Computed values

Q: What does optB88-vdW//rev-vdW-DF2 give for the reaction 1/2 [Sc(N(CH3)2)3]2(g) + 3 AlH3(N(CH3)3)(g) → Al3Sc(s) + 3 N(CH3)3(g) + 3 HCN(g) + 6 H2(g) + 3 CH4(g) (remark: this method missed its lab check, putting depositions too far uphill)?
A: The reaction energy (electronic) is 4.78 eV, the ΔG_rxn (200 °C, each gas at 1 bar) is -3.35 eV, the ΔG_rxn (300 °C, each gas at 1 bar) is -4.84 eV and the ΔG_rxn (400 °C, each gas at 1 bar) is -6.34 eV.

Q: What does rev-vdW-DF2 give for the reaction RhCp(CO)2(g) → Rh(s) + 19/4 C(s) + CO2(g) + 5/4 CH4(g) (remark: this method missed its lab check, putting depositions too far uphill)?
A: The reaction energy (electronic) is -3.49 eV, the ΔG_rxn (200 °C, each gas at 1 bar) is -3.92 eV, the ΔG_rxn (300 °C, each gas at 1 bar) is -4.01 eV and the ΔG_rxn (400 °C, each gas at 1 bar) is -4.08 eV.

Task: estimate the RPBE//rev-vdW-DF2 result for the reaction 2 Ru(acac)3(g) + 15 H2(g) + 3 SiH4(g) → Ru2Si3(s) + 15 C2H4(g) + 12 H2O(g) (acac: acetylacetonate) (remark: this method missed its lab check, putting depositions too far uphill).
Answer: reaction energy (electronic) -6.54 eV, ΔG_rxn (200 °C, each gas at 1 bar) -11.55 eV, ΔG_rxn (300 °C, each gas at 1 bar) -13.06 eV and ΔG_rxn (400 °C, each gas at 1 bar) -14.50 eV

Task: estimate the rev-vdW-DF2 result for the reaction Cu(dmap)2(g) + 4 AlH3(N(CH3)3)(g) → CuAl2(s) + 2 AlH2(dmap)(g) + 4 N(CH3)3(g) + 4 H2(g) (dmap: 1-dimethylamino-2-propoxide) (remark: this method missed its lab check, putting depositions too far uphill).
Answer: reaction energy (electronic) -3.49 eV, ΔG_rxn (200 °C, each gas at 1 bar) -6.74 eV, ΔG_rxn (300 °C, each gas at 1 bar) -7.37 eV and ΔG_rxn (400 °C, each gas at 1 bar) -8.00 eV

Task: estimate the r²SCAN+rVV10//rev-vdW-DF2 result for the reaction Rh(acac)(cod)(g) + 3/4 CH3OH(g) → Rh(s) + CH2CO(g) + 5 C2H4(g) + 7/4 CO(g) (acac: acetylacetonate, cod: 1,5-cyclooctadiene) (remark: this method missed its lab check, putting depositions too far uphill).
Answer: reaction energy (electronic) 6.63 eV, ΔG_rxn (200 °C, each gas at 1 bar) 1.08 eV, ΔG_rxn (300 °C, each gas at 1 bar) 0.05 eV and ΔG_rxn (400 °C, each gas at 1 bar) -0.97 eV

Task: estimate the optB88-vdW//rev-vdW-DF2 result for the reaction TiCpCl3(g) + 3 AlH3(N(CH3)3)(g) → TiAl(s) + AlCp(g) + AlCl3(g) + 3 N(CH3)3(g) + 9/2 H2(g) (remark: this method missed its lab check, putting depositions too far uphill).
Answer: reaction energy (electronic) 2.25 eV, ΔG_rxn (200 °C, each gas at 1 bar) -1.27 eV, ΔG_rxn (300 °C, each gas at 1 bar) -1.94 eV and ΔG_rxn (400 °C, each gas at 1 bar) -2.61 eV

Task: estimate the optB88-vdW//rev-vdW-DF2 result for the overall reaction MoCl₅(g) + (13/2) SiH₂I₂(g) = MoSi₂(s) + (5/4) SiCl₄(g) + (13/4) SiI₄(g) + (13/2) H₂(g) (remark: this method missed its lab check, putting depositions too far uphill).
Answer: reaction energy (electronic) -4.44 eV, ΔG_rxn (200 °C, each gas at 1 bar) -5.57 eV, ΔG_rxn (300 °C, each gas at 1 bar) -5.76 eV and ΔG_rxn (400 °C, each gas at 1 bar) -5.97 eV

Task: estimate the optB88-vdW//rev-vdW-DF2 result for the reaction MoO2F2(g) + H2O(g) → Mo(s) + 3/2 O2(g) + 2 HF(g) (remark: this method missed its lab check, putting depositions too far uphill).
Answer: reaction energy (electronic) 7.94 eV, ΔG_rxn (200 °C, each gas at 1 bar) 6.96 eV, ΔG_rxn (300 °C, each gas at 1 bar) 6.77 eV and ΔG_rxn (400 °C, each gas at 1 bar) 6.59 eV

Task: estimate the r²SCAN+rVV10//rev-vdW-DF2 result for the reaction Ru(acac)2(CO)2(g) + 4 [AlH(CH3)2]2(g) → RuAl6(s) + 2 Al(acac)(CH3)2(g) + 2 CO(g) + 4 H2(g) + 12 CH3(g) (acac: acetylacetonate) (remark: this method missed its lab check, putting depositions too far uphill).
Answer: reaction energy (electronic) 17.78 eV, ΔG_rxn (200 °C, each gas at 1 bar) 6.71 eV, ΔG_rxn (300 °C, each gas at 1 bar) 4.70 eV and ΔG_rxn (400 °C, each gas at 1 bar) 2.71 eV

Task: estimate the r²SCAN+rVV10//rev-vdW-DF2 result for the reaction Ru(acac)2(CO)2(g) + 19/3 O3(g) → Ru(s) + 6 CO2(g) + 6 CO(g) + 7 H2O(g) (acac: acetylacetonate) (remark: this method missed its lab check, putting depositions too far uphill).
Answer: reaction energy (electronic) -42.46 eV, ΔG_rxn (200 °C, each gas at 1 bar) -50.93 eV, ΔG_rxn (300 °C, each gas at 1 bar) -52.65 eV and ΔG_rxn (400 °C, each gas at 1 bar) -54.33 eV

Task: estimate the RPBE//rev-vdW-DF2 result for the reaction NbCp(CO)4(g) + 2/3 Si3H8(g) → NbSi2(s) + 5/3 CH3CCH(g) + 4 CO(g) + 11/6 H2(g) (remark: this method missed its lab check, putting depositions too far uphill).
Answer: reaction energy (electronic) 3.50 eV, ΔG_rxn (200 °C, each gas at 1 bar) -0.61 eV, ΔG_rxn (300 °C, each gas at 1 bar) -1.40 eV and ΔG_rxn (400 °C, each gas at 1 bar) -2.19 eV

Q: What does RPBE//rev-vdW-DF2 give for the reaction Ni(CH2CHCH2)Cp(g) + 6 SiH2Cl2(g) → NiSi2(s) + CpH(g) + 4 SiHCl3(g) + CH3CHCH2(g) + 3 H2(g) (remark: this method missed its lab check, putting depositions too far uphill)?
A: The reaction energy (electronic) is -2.07 eV, the ΔG_rxn (200 °C, each gas at 1 bar) is -2.93 eV, the ΔG_rxn (300 °C, each gas at 1 bar) is -3.11 eV and the ΔG_rxn (400 °C, each gas at 1 bar) is -3.30 eV.

Q: What does r²SCAN+rVV10//rev-vdW-DF2 give for the reaction 2 IrSi(s) + SiH2Cl2(g) → 1/2 Ir4Si5(s) + 1/2 SiCl4(g) + H2(g) (remark: not checked against measurements)?
A: The reaction energy (electronic) is -0.38 eV, the ΔG_rxn (200 °C, each gas at 1 bar) is -0.51 eV, the ΔG_rxn (300 °C, each gas at 1 bar) is -0.53 eV and the ΔG_rxn (400 °C, each gas at 1 bar) is -0.55 eV.

Task: estimate the rev-vdW-DF2 result for the reaction Ta(CH3O)5(g) + 3 Al(CH3)3(g) → Al3Ta(s) + 3/2 CH3OH(g) + 7/2 CO(g) + 9 CH4(g) (remark: this method missed its lab check, putting depositions too far uphill).
Answer: reaction energy (electronic) 2.09 eV, ΔG_rxn (200 °C, each gas at 1 bar) -3.65 eV, ΔG_rxn (300 °C, each gas at 1 bar) -4.76 eV and ΔG_rxn (400 °C, each gas at 1 bar) -5.84 eV

Q: What does rev-vdW-DF2 give for the reaction Ni(iPr-dad)2(g) + AlI3(g) → NiAl(s) + 6 C2H2(g) + 4 HCN(g) + 13/2 H2(g) + 3 HI(g) (iPr-dad: 1,4-diisopropyl-1,4-diazabutadiene) (remark: this method missed its lab check, putting depositions too far uphill)?
A: The reaction energy (electronic) is 25.52 eV, the ΔG_rxn (200 °C, each gas at 1 bar) is 10.31 eV, the ΔG_rxn (300 °C, each gas at 1 bar) is 7.70 eV and the ΔG_rxn (400 °C, each gas at 1 bar) is 5.07 eV.

Q: What does RPBE//rev-vdW-DF2 give for the deposition of solid W from WCl₆ vapor with release of 3 Cl₂(g) (remark: this method missed its lab check, putting depositions too far uphill)?
A: The reaction energy (electronic) is 6.18 eV, the ΔG_rxn (200 °C, each gas at 1 bar) is 4.75 eV, the ΔG_rxn (300 °C, each gas at 1 bar) is 4.47 eV and the ΔG_rxn (400 °C, each gas at 1 bar) is 4.19 eV.